1. Zr2Pd9Al intermetallic (space group P4/mmm, No. 123), Hf substituting for Zr (HfZr), 1 in every 4 substituted: PBEsol D(E) averaged from about 0.4 eV below to about 0.4 eV above EF 0.384 states/eV per atom
2. BaGaGe (space group P63/mmc): HSEsol D(E) averaged from about 0.4 eV below to about 0.4 eV above EF 0.371 states/eV per atom
3. Ta2MoMnRu2 intermetallic (space group I4mm, No. 107): PBEsol D(E) averaged from about 0.4 eV below to about 0.4 eV above EF 0.900 states/eV per atom, Hill shear modulus 89.31 GPa, polycrystalline Young's modulus (Hill) 241.1 GPa, Poisson's ratio νH in the Hill approximation 0.350, longitudinal sound velocity vl (polycrystalline) 5.351 km s⁻¹, vt (polycrystal) 2.572 km s⁻¹
4. Ti2PdAl8 (space group P4/mmm), neutral Ti-on-Pd antisite, 44-atom cell: TM D(E) averaged from about 0.4 eV below to about 0.4 eV above EF 0.504 states/eV per atom
5. Sn2Ge5Si (space group Pm), neutral Ge vacancy (site 5 of 5), 32-atom cell: HSE06 D(E) averaged from about 0.4 eV below to about 0.4 eV above EF 0.154 states/eV per atom
6. barium magnesium gold silicide BaMg2AuSi (space group Fmm2, No. 42): HSE06 D(E) averaged from about 0.4 eV below to about 0.4 eV above EF 0.346 states/eV per atom
7. magnesium rhodium aluminum silicide Mg3RhAl3Si2 (space group P31m, No. 157), neutral Mg antisite on the Al site (MgAl), 54-site supercell: HSE06 D(E) averaged from about 0.4 eV below to about 0.4 eV above EF 0.290 states/eV per atom
8. Ag12Zn3Ga intermetallic (space group P4/mmm, No. 123): r²SCAN+SOC D(E) averaged from about 0.4 eV below to about 0.4 eV above EF 0.276 states/eV per atom
9. Ni5In3 intermetallic (space group Cmmm, No. 65): HSE06 (remark: doubtful: the average over energy may be far from the value at the Fermi level itself, and can even change the other way) D(E) averaged from about 0.4 eV below to about 0.4 eV above EF 0.385 states/eV per atom
10. platinum tin antimonide Pt9Sn2Sb (space group P4/mmm, No. 123), Ir substituting for Pt (IrPt) (site 2 of 4), 1 in every 18 substituted: PBEsol D(E) averaged from about 0.4 eV below to about 0.4 eV above EF 0.461 states/eV per atom
11. potassium tungsten sulfide K3WS4 (space group I-43m, No. 217), neutral S antisite on the W site (SW), 32-site supercell: r2SCAN D(E) averaged from about 0.4 eV below to about 0.4 eV above EF 0.407 states/eV per atom
12. TaW7 intermetallic (space group P-4m2, No. 115): r²SCAN+SOC D(E) averaged from about 0.4 eV below to about 0.4 eV above EF 0.460 states/eV per atom
13. Nb2CrPt9 intermetallic (space group P4/mmm, No. 123): r²SCAN+rVV10 D(E) averaged from about 0.4 eV below to about 0.4 eV above EF 0.509 states/eV per atom, spin polarization near the Fermi level 31.66 %, highest spin magnetic moment among all atomic sites 3.660 μB
14. titanium tin sulfide TiSnS4 (space group P21/c, No. 14): LDA D(E) averaged from about 0.4 eV below to about 0.4 eV above EF 0.421 states/eV per atom
15. Mg2YAg intermetallic (space group Cmcm, No. 63), neutral O in an interstitial position (O_i), 32-site supercell: r²SCAN+rVV10 D(E) averaged from about 0.4 eV below to about 0.4 eV above EF 0.545 states/eV per atom
16. titanium sulfide Ti5S4 (space group I4/m, No. 87): r2SCAN D(E) averaged from about 0.4 eV below to about 0.4 eV above EF 0.724 states/eV per atom
17. YCu3Al2 (space group Cmcm), neutral Al-on-Y antisite, 24-atom cell: r2SCAN D(E) averaged from about 0.4 eV below to about 0.4 eV above EF 0.402 states/eV per atom
18. MgScTiS4 (space group Imma), neutral Mg vacancy, 28-atom cell: BEEF-vdW D(E) averaged from about 0.4 eV below to about 0.4 eV above EF 0.240 states/eV per atom, spin polarization near the Fermi level 63.24 %, net magnetic moment of the simulation cell (spin only) 1.999 μB, highest spin magnetic moment among all atomic sites 0.455 μB
19. Ca3Pt2Ga9 intermetallic (space group C2/m, No. 12), Mg substituting for Ca (MgCa) (16-fold site), 1 in every 6 substituted: r2SCAN D(E) averaged from about 0.4 eV below to about 0.4 eV above EF 0.285 states/eV per atom
20. HfZrPd2Cu2Al2 (space group P-4m2), Ga substituting for Al (site 1 of 2), 1 in 8: r2SCAN D(E) averaged from about 0.4 eV below to about 0.4 eV above EF 0.385 states/eV per atom
21. FeZn2Al6 (space group P31m), Li substituting for Zn, 1 in 12: HSEsol D(E) averaged from about 0.4 eV below to about 0.4 eV above EF 0.310 states/eV per atom
22. platinum bismuth telluride Pt2BiTe3 (space group P-3m1, No. 164), In substituting for Bi (InBi), 1 in every 6 substituted: r2SCAN D(E) averaged from about 0.4 eV below to about 0.4 eV above EF 0.389 states/eV per atom
23. Zr3Fe intermetallic (space group P4/mmm, No. 123), Zn substituting for Fe (ZnFe), 1 in every 8 substituted: r2SCAN D(E) averaged from about 0.4 eV below to about 0.4 eV above EF 1.073 states/eV per atom, spin polarization near the Fermi level -11.61 %, highest spin magnetic moment among all atomic sites 1.794 μB
24. NO3Zr8 (space group C2/m, No. 12): r²SCAN-L D(E) averaged from about 0.4 eV below to about 0.4 eV above EF 0.468 states/eV per atom